Calculated properties

Within r2SCAN, Pt on Ga's site in β-Ga2O3 (C2/m) (charge -1, on the Ga site with 6 O at 1.94 to 2.07 Å) (remark: such values missed their lab check, which had only other elements) is found to have an average initial-state Ga 2p core-level shift (CLS, binding-energy scale) from pristine bulk for 2 atoms in the shell 3.1 Å from the defect center, lower in value of the shell's 2 environments of -0.52 eV, an initial-state ΔEB(Ga 2p) w.r.t. perfect crystal (one atom at r = 3.1 Å from defect center, higher-valued of 2 site types at this r) of -0.17 eV, an initial-state Ga 2p BE shift vs. pristine bulk (one atom, 3.2 Å from defect center) of -0.39 eV, an average initial-state Ga 2p core-level shift (CLS, binding-energy scale) from pristine bulk for 2 atoms in the shell 3.3 Å from the defect center, lower in value of the shell's 2 environments of -0.24 eV, an initial-state ΔEB(Ga 2p) w.r.t. perfect crystal (one atom at r = 3.3 Å from defect center, higher-valued of 2 site types at this r) of -0.19 eV and a gallium 2p initial-state core-level shift (CLS) in binding energy with respect to the pristine crystal, for the one atom with the lower value among 2 inequivalent types 3.4 Å from the center of the defect of -0.56 eV. Within rev-vdW-DF2//r2SCAN+rVV10, the reaction O-TiBr3* + H2O → O-TiBr2(OH)* + HBr (co-reactant's ligand exchange; following O-H* + TiBr4 → O-TiBr3* + HBr; the grafted Ti is bonded to one O of the surface) on α-cristobalite SiO2(101) with 4.9 single silanols per nm² (1.63 nm² cell) (remark: not checked against measurements) is found to have an adsorption energy E_ads of the reactant (negative = exothermic) of -0.90 eV, a ΔE_rxn (separated reactants → separated products) of 0.05 eV, an energy change on going from infinitely separated reactants to surface-bound products, before any desorb of -0.33 eV and a gaseous product desorption energy of 0.38 eV. hydrogen interstitial (H_i) in amorphous In-Zn oxide with In:Zn = 1:5 (Fermi level at the conduction band minimum, against ½H2) was studied in r2SCAN (remark: a learned potential made the glass; not checked against measurements), where its SD over sites of the formation energy E_f in the -1 charge state (non-hydride configurations excluded at -1) equals 0.32 eV. Within rev-vdW-DF2, NbCl5 adsorbed on H-precovered (9.8 nm⁻²) Si-terminated NbSi2(10-12) (1.53 nm² cell) (remark: the surface itself rearranges; the layer rearranges into a higher form than its reference, and a lower one may exist) is found to have a shortest Nb–Si bond length between adsorbate and surface of 2.50 angstrom, a shortest Nb(adsorbate)–Nb(surface) bond length of 3.38 angstrom, a shortest Cl–Nb bond length between adsorbate and surface of 2.52 angstrom, a shortest Cl–Si bond length between adsorbate and surface of 2.23 angstrom and a d_max(Nb-Cl) within the adsorbate of 2.62 angstrom. Within RPBE//rev-vdW-DF2, the reaction RuH2(PF3)4* → RuH2(PF3)3* + PF3* on Al-terminated RuAl(100) precovered with 1.9 CH3CH(CH2)CH3 per nm² (1.61 nm² cell) (remark: an adsorbed state may be short-lived; further bonds break past the saddle; the reactant is unbound in this method, so this means little) is found to have an activation energy from the adsorbed reactant of 0.93 eV. The reaction O-H* + InEt3 → O-InEt2* + C2H6 (first ligand exchange) on hydroxylated α-Al2O3(0001), with 15.3 bridging OH per nm² (1.37 nm² cell) was studied in transition-state theory on rev-vdW-DF2//r2SCAN+rVV10 (remark: r2SCAN+rVV10 missed its lab check on barriers), where its common logarithm of the rate coefficient in s⁻¹ for reaction from the adsorbed state at T = 100 °C equals 0.8, its common logarithm of the rate coefficient in s⁻¹ for reaction from the adsorbed state at T = 200 °C equals 3.3, its common logarithm of the rate coefficient in s⁻¹ for reaction from the adsorbed state at T = 300 °C equals 5.0 and its common logarithm of the rate coefficient in s⁻¹ for reaction from the adsorbed state at T = 400 °C equals 6.1. The recoil ejection of H from the surface of aminated monoclinic HfO2(001) with 3.8 bridging NH2 and 3.8 bridging OH per nm² (kick along the outward normal to the H atom, which has 1 H-N bond to the surface and is outermost, 1.06 nm² cell at 0 K, one trajectory after a recoil of 5.673 eV) was studied in r2SCAN molecular dynamics, where its H rise (t = 1.75 fs) equals 0.53 angstrom, its H rise (t = 4.16 fs) equals 1.04 angstrom, its H rise (t = 7.81 fs) equals 1.52 angstrom, its H rise (t = 13.73 fs) equals 2.03 angstrom, its H rise (t = 20.73 fs) equals 2.52 angstrom and its H rise (t = 28.01 fs) equals 3.01 angstrom. A Si atom (bonded to N and 3 C) of intact adsorbed SiMe3(NMe2) on bare Cu2O(111) surface (coverage 0.81 per nm²) was studied in r2SCAN+rVV10 (remark: another termination may be more stable; the surface is metastable, as it has a lower form), where its Si-N bond distance equals 1.84 angstrom, its minimum Si–C bond length equals 1.85 angstrom, its maximum bond distance r_max(Si–C) equals 1.87 angstrom and its perpendicular height above the outermost heavy atom of the adsorbate-free substrate equals 2.8 angstrom. a free-standing (101) film of 6 cation layers cut from tetragonal (P42/nmc) HfO2 (indexed on a 3.6 × 3.6 × 5.2 Å cell, with 2 H2O taken up on each face, doped with 1 Ti for Hf per 45 Å² cell, dopants in the outermost cation layer at the face with the lower vacuum level before doping) was studied in one-shot HSE06 on r2SCAN+rVV10 orbitals and geometries (remark: the same calculation in r2SCAN+rVV10 missed its lab check; includes the doped film's leaving its phase), where its ΔE_seg(Ti) referenced to the slab centre (favourable if < 0) equals -0.684 eV per Ti. Within r2SCAN+rVV10, the etch step *ZrF + HF(g) → *ZrF-F + H (on 1 O), where F is shared with Zr (HF splitting its H-F bond; once the site has reacted with 1 HF) on bare m-ZrO2(001) (1.07 nm² cell) (remark: not checked against measurements; the surface is metastable, as it has a lower form) is found to have an adsorption energy E_ads before reaction (negative = exothermic) of -0.86 eV and a reaction energy from separated reactants to product of -2.57 eV. P(O) in indium gallium zinc oxide (ZnInGaO4) (R3m, no. 160) (ordered model, (3 Ga + 1 Zn)-coordinated O site, charge -1, no free-carrier scattering, 1e20 defects/cm³, 300 K, relaxation-time approximation) was studied in r2SCAN + T-matrix and Boltzmann transport (remark: this method missed its lab check on dopants that give free carriers; the defect's scattering is probably a little low; the real, disordered material conducts heat much less well), where its phonon mean free path (MFP) at which cumulative κ reaches 50% of the total equals 220 nm. (Ga, Gd) co-doped layered hexagonal AlN with 4.17% Ga and 4.17% Gd on the cation sites, layers held flat (stress-free, one quasi-random Al44Ga2Gd2N48 cell) was studied in r2SCAN+rVV10, where its cell volume divided by the number of cation sites equals 20.18 Å^3 and its c/a equals 1.269. Within CCSD(T)//ωB97X-D3(BJ), the gas-phase dissociation SiMe3(NEtMe) → SiMe2(NEtMe) + CH3 (remark: not checked against measurements) is found to have a bond dissociation energy D_0 of 3.85 eV. Within rev-vdW-DF2, the reaction iPr-amd* → CH3CH(CH3)NCCH3* + CH3CH(CH3)N* on Co/Si-terminated CoSi2(110) (iPr-amd: N,N'-diisopropylacetamidinate) (remark: not checked against measurements) is found to have a reaction energy E_rxn, non-interacting separate adsorbates of -1.03 eV. Within r2SCAN, the bcc W Σ11 (332)[1-10] symmetric tilt grain boundary containing Si (one solute atom per 0.94 nm²) (remark: this method missed its lab check) is found to have a lowest segregation energy, referenced to a substitutional site in bulk W (negative values favour segregation) of -1.36 eV. Within ωB97M-V/C-PCM//B3LYP-D4, the aqueous cleavage of the Si-As bond of SiH2(OH)-AsH2 (a cluster model of arsenic-doped silicon) by HF2⁻ with NH4⁺ (3 further explicit waters, etchant at 1 mol/L, its parts already together, associative path) (remark: this method missed its lab check; in ωB97M-V/SMD it lies below a neighboring minimum, so is no barrier from that side) is found to have a Gibbs free energy of TS2 (Si–As bond cleavage with H transfer) relative to the separated reactants at 25 °C of 31.2 kJ mol⁻¹. an extra Ag atom in organosilicate glass (SiCOH) with CH2 as a quarter of its bridges (charge 0, mean over cells) was studied in PBEsol on r2SCAN geometries (remark: not checked against measurements; the glass is a bond-switching model), where its barrier to diffuse 10 Å from its lowest-energy site equals 0.22 eV. Within r2SCAN+rVV10, an O atom (bonded to C, and to Si of the surface) of intact adsorbed acetic acid on adsorbate-free β-Si3N4(10-10) (coverage 0.76 per nm²) (remark: at best metastable, as a reacted form is lower; a bond of the surface opens) is found to have an O-C bond distance of 1.50 angstrom, a d(O–Si_surf) of 1.64 angstrom and a perpendicular height above the outermost heavy atom of the adsorbate-free substrate of 2.0 angstrom. Within HSE06 (partly with r2SCAN force constants) + T-matrix and Boltzmann transport, Na(i) in zincblende indium(III) phosphide (F-43m, no. 216) (charge +1, no free-carrier scattering, 1e20 defects/cm³) (remark: the same calculation in r2SCAN missed its lab check on dopants that give free carriers; the defect's scattering is probably a little low) is found to have a reduction in lattice thermal conductivity at 300 K of 47 % and an added lattice thermal resistivity Δ(1/κL) at 300 K of 12 m K/kW. Within binary-encounter-Bethe (BEB) theory on G0W0 levels//ωB97X-D3(BJ), gaseous GaBr3(NCMe) (name: (acetonitrile)tribromogallium) (remark: not checked against measurements) is found to have a Maxwellian electron-impact ionization rate coefficient at Te = 2 eV of 8.4e-16 m³/s, a Maxwellian electron-impact ionization rate coefficient at Te = 3 eV of 6.5e-15 m³/s, a Maxwellian electron-impact ionization rate coefficient at Te = 5 eV of 3.8e-14 m³/s and a Maxwellian electron-impact ionization rate coefficient at Te = 10 eV of 1.8e-13 m³/s. Within CCSD(T)//ωB97X-D3(BJ), the gas-phase dissociation AlMe2(dmp) → AlMe2 + dmp (dmp: 3-dimethylaminopropyl) (remark: not checked against measurements) is found to have a bond dissociation energy D_0 of 4.47 eV. Within r2SCAN, W diffusion in the Σ9 symmetric tilt grain boundary of fcc Ir with (221) boundary plane and [1-10] tilt axis (remark: this method missed its lab check) is found to have a relative stability of substitutional W (energy above the lowest-energy W state there) of 0.00 eV, an E(W_Ir + V_Ir pair) − E(most stable W state there) of 1.23 eV and an excess energy of interstitial or interstitialcy W over the most favorable W state there of 2.86 eV. Pb-doped Sr5Ti4O13 (Ruddlesden-Popper phase, 4 Sr replaced per 2 formula units) (lowest arrangement found, stress-free, space group P-1, the ideal Ruddlesden-Popper cell's axes a ≤ b, single domain at 0 K and fixed strain) was studied in LDA (remark: the same calculation in r2SCAN+rVV10 missed its lab check), where its orientationally averaged static dielectric constant equals 154, its static relative permittivity along the a axis equals 191, its static κ along the b axis equals 108 and its static dielectric tensor component εcc equals 164. One Ar atom in La2Si2O7 with an amorphous structure (at one cell's bottleneck, in a ring of 2 La, 4 Si and 6 O atoms, centred 1.58 Å from the nearest atom of the undisturbed glass, closest contact Ar to Si 2.64 Å, at the transition state) was studied in r2SCAN+rVV10 (remark: a learned potential made the glass; bonds of the glass change; one of the path's saddles is unconfirmed, so the barrier may be too low), where its ω_harm of the guest (highest mode, fixed host) equals 300 cm^-1 and its 2nd highest harmonic normal-mode frequency of the gas species with the glass network fixed equals 170 cm^-1. Within PBE0-D3(BJ)//ωB97X-D3(BJ), the gas-phase dissociative electron attachment e⁻ + S(NMe2)2 → S(NMe2) + NMe2⁻ (remark: not checked against measurements) is found to have a thermodynamic threshold energy at 0 K of 1.56 eV. HI* dissociation into H* and I* on CH3-covered Ru(0001) (CH3 coverage 6.9 nm⁻²) (1.02 nm² cell) was studied in optB88-vdW//rev-vdW-DF2 (remark: not checked against measurements), where its reaction energy E_rxn, non-interacting separate adsorbates equals -2.11 eV. Within r2SCAN, Hf0.75Zr0.25O2 in the tetragonal P42/nmc phase with 6.25% germanium substitution on the cation sublattice (stress-free, one quasi-random Hf23Zr7Ge2O64 cell) (remark: not checked against measurements; the tetragonal cell is distorted, and is tetragonal only on average; the cell is held, and may deform if free) is found to have a direction-averaged optical permittivity of 4.75. Within ωB97M-V/SMD//B3LYP-D4, the oxidation of Si(SiH3)3-SiH3 (a cluster analogue of silicon) at its Si-Si linkage by H2O2 plus NH3 in aqueous media (3 further explicit waters, etchant at 1 mol/L, its parts already together, multistep oxidation) (remark: this method missed its lab check) is found to have an electronic energy of the reactant complex relative to the isolated reactants of -26.0 kJ mol⁻¹, an electronic energy of the intermediate before bond cleavage, relative to separated reactants of -18.3 kJ mol⁻¹, an electronic energy of the second transition state relative to the separated reactants (Si-O forms, Si-Si breaks and O-O breaks) of 12.3 kJ/mol and an electronic energy of the product complex relative to the isolated reactants of -503.5 kJ mol⁻¹. Be migration by the interstitial mechanism in Ta (Im-3m) was studied in r2SCAN (remark: not checked against measurements; activation energies built on it missed their lab check), where its 3D migration barrier equals 0.26 eV. Within r2SCAN ΔSCF on r2SCAN+rVV10 geometries, a surface O atom (bonded to 4 Zn; 0.2 Å below the adsorbate-free surface's top heavy atom) beside the adsorbed product of the step Si2Cl6 → SiCl3* + SiCl3* (SiCl3 = trichlorosilyl) on wurtzite (B4) ZnO with a bare (10-10) surface (coverage 0.75 per nm²) (remark: its lab check passed, but had no case like this; the product may have lower forms) is found to have an EB(O 1s) (adsorbate-free surface E_vac = 0, calibrated to one experimental line) of 534.89 eV, an O 1s core-level shift with respect to the substrate line of -0.58 eV, an initial-state component of the O 1s binding energy shift with respect to the substrate line of -0.61 eV and a final-state component of the O 1s CLS (referenced to the substrate line) of 0.03 eV. one O atom on free-standing monolayer 1H-MoS2 with two S vacancies, one in each face and as close as they can be (at the transition state for passing through) was studied in r2SCAN+rVV10 (remark: bonds of the sheet break open), where its ω_max of the guest (harmonic, fixed sheet) equals 572 cm^-1, its 2nd highest harmonic wavenumber of the guest with the sheet frozen equals 569 cm^-1 and its 3rd highest normal-mode wavenumber of the guest with the substrate frozen, imaginary modes negative equals -254 cm^-1. Within PBEsol, polar orthorhombic (Pca21) HfO2 with La on 6.25% of the cation sites and compensating vacancies on 1.56% of the O sites ((001) film at -3% biaxial strain, one quasi-random Hf30La2O63 cell, lowest unconstrained path found for polarization reversal in 32 formula units) (remark: not checked against measurements; the path passes a structure below both polar states) is found to have a switching barrier Eb of 25.8 meV per formula unit.